When the transition state of the gas-phase ligand exchange Co(acac)2 + BCl3 → Co(acac)Cl + BCl2OC(CH3)(CHC(CH3)(O)) (quartet path, step 2 of 2; acac: acetylacetonate) is calculated with ωB97X-D3(BJ), the Co–O separation for the bond that undergoes scission in the reaction is 2.03 Å, the MBO(Co–O) for the bond broken during the reaction is 0.28, the B–Cl separation for the bond that undergoes scission in the reaction is 2.81 Å, the MBO(B–Cl) for the bond broken during the reaction is 0.20, the cobalt–chlorine distance for the bond that the reaction forms is 2.23 Å and the Co-Cl MBO (bond formed on reaction) is 0.74.

When Si3N4 (space group #159) (α-Si3N4 structure type, [0001] uniaxial tensile loading, transverse and shear stresses relaxed) is calculated with r²SCAN, the bond distance r_Si–N (bond with the largest elongation, ε_tensile = 12.5%) is 1.833 Å, the bond distance r_Si–N (bond with the largest elongation, ε_tensile = 15%) is 1.858 Å, the bond distance r_Si–N (bond with the largest elongation, ε_tensile = 17.5%) is 1.887 Å, the bond distance r_Si–N (bond with the largest elongation, ε_tensile = 20%) is 1.918 Å, the bond distance r_Si–N (bond with the largest elongation, ε_tensile = 22.5%) is 1.956 Å and the bond distance r_Si–N (bond with the largest elongation, ε_tensile = 25%) is 2.021 Å.

When an ordered alloy with Te substituting for 1 of 16 Cu atoms in Cu (space group #225) (neutral Cu15Te cell of space group Im-3m, uniaxial tension along [110], other stress components relaxed) is calculated with r²SCAN, the volume strain εV in tension at ε = 10% is 1.2 %.

We ran PBEsol ΔSCF on HSE06 geometries on an O atom (bonded to 2 Al at 1.79 to 1.81 Å and 1 Zn at 1.92 Å; bonded to the added Zn; 5.2 Å into the amorphous Al2O3 from the interface) at Zn on Al's site (charge -1; 5.2 Å into the amorphous Al2O3 from the interface) in a stack of Al2O3 on InGaZn4O7 (both amorphous) (remark: atoms' shifts narrowly missed their lab check; one small model of the interface) and found that its O 1s core-level shift with respect to the mean binding energy in the interior of a-Al2O3 without the defect is -0.61 eV, its initial-state contribution to the O 1s core-level shift relative to the mean line position inside defect-free amorphous Al2O3 is -0.40 eV and its total minus initial-state O 1s BE shift, both measured from the mean line inside the amorphous Al2O3 with the defect absent is -0.21 eV.

We ran LAK on r2SCAN geometries on an In atom (bonded to 6 O; 3.72 Å from the defect) at an O vacancy holding one H (charge -1; as H on metal; the missing O was bonded to 1 In and 3 Zn; nearest metals Zn at 1.7 Å, In at 1.8 Å, Zn at 2.2 Å, Zn at 2.5 Å and Zn at 3.5 Å) in amorphous In-Ga-Zn oxide (In:Ga:Zn = 1:1:2) (remark: such values missed their lab check, which had only other elements; a learned potential made the glass; it may ionize in a larger cell; metals trap two of the electrons, and in HSE06 such forms are almost never as stable as charge +1) and found that its ¹¹⁵In NMR quadrupolar coupling parameter C_Q is -325 MHz.

We ran rev-vdW-DF2//r2SCAN+rVV10 on the reaction O-H* + (O)2Zr(NMe2)2* → (O)3Zr(NMe2)* + HNMe2 (later ligand exchange; following O-H* + Zr(NMe2)4 → O-Zr(NMe2)3* + HNMe2 and then O-H* + O-Zr(NMe2)3* → (O)2Zr(NMe2)2* + HNMe2; the grafted Zr is bonded to four O of the surface) on hydroxylated ZrO2 (monoclinic) (-111), 4.5 bridging OH/nm^2 (1.33 nm² surface cell) (remark: r2SCAN+rVV10 missed its lab check on barriers; may be largely strain; the path ends above the lowest product, and the step's own rise may be far lower) and found that its ΔE‡_overall, largest rise from any state to a subsequent one, desorption step included is 1.63 eV.

We ran ωB97M-V//ωB97X-D3(BJ) on the gas-phase dissociation Ge(NMe2)4⁺ → Ge(NMe2)3 + NMe2⁺ (rearranged) (remark: not checked against measurements) and found that its dissociation energy at 0 K is 1.67 eV.

We ran optB88-vdW//rev-vdW-DF2 on SiF2I2 on the Co/Si-terminated (110) surface of CoSi2 (remark: the same calculation in rev-vdW-DF2 missed its lab check on binding energies) and found that its Gibbs free energy change on adsorption (harmonic) at 200 °C and 10 Pa is 0.42 eV, its Gibbs free energy change on adsorption (harmonic) at 300 °C and 10 Pa is 0.68 eV and its Gibbs free energy change on adsorption (harmonic) at 400 °C and 10 Pa is 0.93 eV.

When a P-for-Ti substitution (P_Ti) in rhombohedral TiBaO3 is calculated with r²SCAN, the d_min(P–O), q = +1 is 1.54 Å and the phosphorus displacement from the lattice site in the +1 charge state is 0.52 Å.

When an interface-adjacent O vacancy in the SiO2/4H-SiC(1-100) heterostructure (d = 5.5 Å from interface 1 into a-SiO2, local coordination 2 × Si) is calculated with HSE06 (remark: one site in one model), the total spin magnetic moment (q = +1) is 1 Bohr magnetons, the minimum Si–Si distance across the vacancy (q = +1) is 3.85 Å and the maximum Hirshfeld spin moment on a single atom (Si), charge state +1 is 0.66 Bohr magnetons.

We ran rev-vdW-DF2 on the elementary step NH3* + I* → NH2* + HI* on Si/Ti-terminated Ti5Si3(0001) (remark: not checked against measurements; the program warned about an electronic state) and found that its reaction energy at infinite separation of the adsorbed species is 1.78 eV.

When Zn on In's site next to Zr on In's site in bixbyite In2O3 (space group Ia-3) (charge +1, spin 1/2, on the In site with 6 O at a mean 2.19 Å and the In site with 6 O at a mean 2.19 Å, about C1 symmetry) is calculated with r2SCAN on HSE06 geometries, the N↑ − N↓ summed over all In atoms is -0.02 electrons, the N↑ − N↓ summed over all O atoms is 1.02 electrons, the N↑ − N↓ summed over all Zn atoms is 0.01 electrons and the N↑ − N↓ summed over all Zr atoms is 0.00 electrons.

When *CH3O → *CH3 + *O on the Al/Ru-terminated RuAl(110) facet is calculated with optB88-vdW//rev-vdW-DF2 (remark: the same calculation in rev-vdW-DF2 missed its lab check), the forward activation barrier from the adsorbed reactant is 1.14 eV.

We ran r2SCAN+rVV10//rev-vdW-DF2 on the reaction HCOOH* → HCOO* + H* on Ru(0001) precovered with 1.3 (Cp) per nm² (1.59 nm² cell) (remark: the same calculation in rev-vdW-DF2 missed its lab check on clean surfaces' barriers; the clean surface's cell may differ in width) and found that its ETS(covered) − ETS(clean), both relative to the gas phase is -0.12 eV.

When a Se-for-N substitution (Se_N) in AlN (charge 0, spin 1/2, about Cs symmetry, nucleus: Al with 4 N at 1.86 to 1.90 Å, 4.96 Å from the atom with the most spin, mean of 2 alike) is calculated with DD-PBE0 on HSE06 geometries (remark: the sign means little, as η is near 1), the quadrupole coupling constant CQ(²⁷Al) is 2.33 MHz.

We ran rev-vdW-DF2 on an ordered monolayer of the carboxylic acid C12H25NO2 (R-COOH → RCOO* + ½ H2, R = 11-aminoundecyl) on bare TiN(100) surface (3.74 molecules/nm², 1 per cell) (remark: not checked against measurements) and found that its energy change per molecule on reaction of the gas with the uncoated surface (negative if energy is released) is -3.23 eV, its area-normalised energy of reaction between the uncoated substrate and the vapour (negative when exothermic) is -12.1 eV/nm² and its work function of the bare surface is 3.20 eV.

When the reaction CHCHNH* → CHCHN* + H* on Al-terminated NiAl(100) is calculated with rev-vdW-DF2 (remark: not checked against measurements), the reaction energy at infinite separation of the adsorbed species is -0.20 eV.

When the reaction cyclo[C(CH3)N(CH3)SiHN(CH3)]* → SiHN(C(CH3)(NCH3))(CH3)* on Ni(111) is calculated with harmonic transition-state theory on rev-vdW-DF2 (remark: this method missed its lab check on barriers; a lower path, on which other bonds change too, may exist), the log₁₀ of the forward rate constant kf (s⁻¹) at 200 °C is 10.4, the log₁₀ of the forward rate constant kf (s⁻¹) at 300 °C is 10.8, the log₁₀ of the forward rate constant kf (s⁻¹) at 400 °C is 11.1 and the log10(k_−1/s⁻¹), reverse step, T = 300 °C is 7.7.

When SiBrI2* ⟶ SiBrI* + I* on the Si-terminated ZrSi2(021) surface (c < a < b) is calculated with optB88-vdW//rev-vdW-DF2 (remark: the same calculation in rev-vdW-DF2 missed its lab check; no saddle, as the path falls straight to the products; the top lies below the separated reactants or products), the E_max(proposed path) − E(adsorbed reactant) is -0.01 eV.

When InSb (F-43m) with N on 3.12% of the Sb sites (4.5×10²⁰ cm⁻³) (periodic array of neutral dopants, at the undoped r2SCAN+rVV10 lattice, no spin-orbit coupling) is calculated with TASK on r2SCAN geometries (remark: not checked against measurements; the doped cell's gap is inverted; the doped cell is a semimetal), the ΔEC on doping, lowest sublevel of the split edge is -0.582 eV, the spectral weight of the lowest level formed by splitting of the conduction band edge Ec is 64 %, the ΔE of the second-lowest split CBM level (doped minus undoped) is 0.555 eV and the spectral weight carried by the second-lowest level arising from the conduction-band-edge splitting is 26 %.

We ran HSE06 on r2SCAN geometries on a Zn atom (bonded to 4 O; 2.62 Å from the defect) at interstitial H (charge -1; as a hydroxyl; nearest metals Zn at 2.5 Å, Zn at 2.6 Å, Zn at 2.6 Å, In at 2.7 Å and In at 2.7 Å) in amorphous In-Zn-O with In:Zn = 1:2 (remark: such values missed their lab check; a learned potential made the glass; it may ionize in a larger cell; metals trap two of the electrons, and in HSE06 such forms are almost never as stable as charge +1; includes a lasting rearrangement of the glass) and found that its ⁶⁷Zn quadrupolar coupling constant C_Q is 19.1 MHz.

We ran HSE06 on r2SCAN geometries on the recoil ejection of Ti from the surface of fluorinated anatase TiO2(001), with 4.7 terminal F per nm² (Ti sitting 1.67 Å below the top atom, 5-fold coordinated to substrate O, kicked straight out along the normal, lateral cell area 1.28 nm², 0 K) (remark: not checked against measurements; the free atom's calculated spin isn't the real one's) and found that its unrelaxed removal energy of neutral Ti (all atoms fixed) is 21.61 eV.

When the aqueous reaction CH3C(O)OOH + SiF3(SiH(SiH3)2) → CH3COOH + SiF3(OSiH(SiH3)2) (undissociated molecules at 1 mol/L in pure water, no explicit solvent) is calculated with PBE0-D3(BJ)/SMD//B3LYP-D4 (remark: checked against only a few measurements), the ΔrG(25 °C) is -488.4 kJ mol⁻¹.

We ran rev-vdW-DF2//r2SCAN+rVV10 on the removal of one surface atom as IrO(g) on Ir(111) slab, initially bare, with O surface coverage of 15.7 atoms per square nanometre (0.76 nm² surface cell) (remark: not checked against measurements; a rebuilt layer, which a real surface needn't reach; an upper bound) and found that its ΔE_rem (minimum over sites found, any ligands supplied by the surface) is 6.44 eV.